[HSE06] orthorhombic SnNbO₃F (space group #33): calculated band gap = 2.1 eV
[r2SCAN] orthorhombic cobalt ruthenium oxide (Co₂RuO₄) (space group #44): formation energy = -1.2 eV/atom
[r2SCAN] orthorhombic intermetallic Ta₂₀Os₇Au₃ (001) surface (space group #38): surface energy = 2.8 J/m2
[r2SCAN] Mn2NiGe (space group I-4m2): formation energy = -0.2 eV/atom
[r²SCAN+rVV10] CrCl2 (space group P21/c): net magnetic moment = 1.3 μB/atom
[r2SCAN] tetragonal intermetallic Ir₂FeGa (space group #131): formation energy = -0.3 eV/atom
[r2SCAN] La3MnFe2C6 (space group Amm2): formation energy = -0.2 eV/atom
[r²SCAN+U] trigonal strontium titanium rhenium oxide (Sr₃Ti₂ReO₉) (space group #164): formation energy = -3.1 eV/atom
[r²SCAN+U] orthorhombic barium ruthenium fluoride (BaRuF₅) (space group #19): bulk modulus = 56 GPa
[r²SCAN+U] Cu9Mg8Fe3Sb4O27 (space group Cm): formation energy = -1.9 eV/atom
[r2SCAN] tetragonal BiOF (space group #109): formation energy = -1.7 eV/atom
[r²SCAN+U fit to orders] hexagonal Li₂CuFeRh₄O₉ (space group #187), transition: Néel: Curie-Weiss temperature by the fit to orders = -1865 K